When O-substituted 3C-SiC (F-43m) at a doping level of 1.5×10²¹ atoms/cm³ (3.12% of Si lattice positions) (periodic array of neutral dopants, at the undoped r2SCAN lattice, site symmetry mm2, no spin-orbit coupling) is calculated with HSE06 on r²SCAN geometries (remark: not checked against measurements), the calculated average energy above E_v of the dopant-induced gap band in the minority-spin channel is 2.30 eV, the calculated bottom of the in-gap minority-spin impurity band, measured from the valence band maximum is 2.05 eV, the calculated upper limit of the minority-spin band of impurity gap states above the valence-band maximum (VBM) is 2.44 eV, the minority-spin in-gap impurity band filling is 0.0 %, the O-projected weight of the in-gap impurity band (minority spin) is 9 % and the fraction of the minority-spin in-gap impurity band localized on the nearest neighbors of O is 44 %. When F-43m AlAs containing 3.4×10²⁰ cm⁻³ of O_As defects (1.56% of As sites) (periodic array of neutral dopants, at the undoped r2SCAN lattice, site symmetry 3m, no spin-orbit coupling) is calculated with LAK on r²SCAN geometries (remark: not checked against measurements), the calculated average energy above E_v of the dopant-induced gap band in the minority-spin channel is 2.07 eV, the calculated bottom of the in-gap minority-spin impurity band, measured from the valence band maximum is 1.75 eV, the calculated upper limit of the minority-spin band of impurity gap states above the valence-band maximum (VBM) is 2.20 eV, the minority-spin in-gap impurity band filling is 0.0 %, the O-projected weight of the in-gap impurity band (minority spin) is 11 % and the fraction of the minority-spin in-gap impurity band localized on the nearest neighbors of O is 31 %. We ran TASK on r²SCAN geometries on 4H-SiC (P63mc) doped with thallium to 1.3×10²¹ cm⁻³ (2.78% of the silicon sites) (periodic array of neutral dopants, site beside 4 C (hexagonal), at the undoped r2SCAN lattice, site symmetry 3m, no spin-orbit coupling) (remark: not checked against measurements; another form is close in energy, and other methods may prefer it; its carriers are neither clearly free nor bound; the valence band edge is ill-defined) and found that its calculated average energy above E_v of the dopant-induced gap band in the minority-spin channel is 0.38 eV, its calculated bottom of the in-gap minority-spin impurity band, measured from the valence band maximum is 0.10 eV, its calculated upper limit of the minority-spin band of impurity gap states above the valence-band maximum (VBM) is 0.58 eV, its minority-spin in-gap impurity band filling is 20 %, its Tl-projected weight of the in-gap impurity band (minority spin) is 16 % and its fraction of the minority-spin in-gap impurity band localized on the nearest neighbors of Tl is 36 %. We ran TASK on r²SCAN geometries on Si (Fd-3m) doped with 1.56 at.% substitutional Mg (7.7×10²⁰ cm⁻³) (periodic array of neutral dopants, at the undoped r2SCAN lattice, no spin-orbit coupling) (remark: not checked against measurements; its carriers are neither clearly free nor bound; the valence band edge is ill-defined) and found that its calculated average energy above E_v of the dopant-induced gap band in the minority-spin channel is 0.29 eV, its calculated bottom of the in-gap minority-spin impurity band, measured from the valence band maximum is 0.16 eV, its calculated upper limit of the minority-spin band of impurity gap states above the valence-band maximum (VBM) is 0.50 eV, its minority-spin in-gap impurity band filling is 9 %, its Mg-projected weight of the in-gap impurity band (minority spin) is 5 % and its fraction of the minority-spin in-gap impurity band localized on the nearest neighbors of Mg is 36 %. We ran LAK on r²SCAN geometries on InAlP2 (P-4m2) with Ge on 6.25% of the In sites (6.8×10²⁰ cm⁻³) (ordered alloy, periodic array of neutral dopants, at the undoped r2SCAN lattice, no spin-orbit coupling) (remark: not checked against measurements) and found that its calculated average energy above E_v of the dopant-induced gap band in the minority-spin channel is 2.26 eV, its calculated bottom of the in-gap minority-spin impurity band, measured from the valence band maximum is 2.08 eV, its calculated upper limit of the minority-spin band of impurity gap states above the valence-band maximum (VBM) is 2.35 eV, its minority-spin in-gap impurity band filling is 0.0 %, its Ge-projected weight of the in-gap impurity band (minority spin) is 26 % and its fraction of the minority-spin in-gap impurity band localized on the nearest neighbors of Ge is 37 %.